## N_O defect near the interface of SiO<sub>2</sub> with the polar faces of Al<sub>0.25</sub>Ga<sub>0.75</sub>N, 1.2 Å into amorphous SiO<sub>2</sub> from interface 2 (N face, (000-1), of Al<sub>0.25</sub>Ga<sub>0.75</sub>N), site bonded to 2 Si
HSE06 results
remark: one site in one model; a metastable level; includes a wider rearrangement of the stack; not converged with the cell's size; this method missed its lab check
+1/0 CTL relative to the Al<sub>0.25</sub>Ga<sub>0.75</sub>N VBM: 2.94 eV
depth of the (+1/0) level below the Al<sub>0.25</sub>Ga<sub>0.75</sub>N conduction band minimum: 0.78 eV
(+1/0) charge transition level above the a-SiO<sub>2</sub> VBM: 3.80 eV
conduction band minimum of amorphous SiO<sub>2</sub> minus the (+1/0) charge transition level: 3.67 eV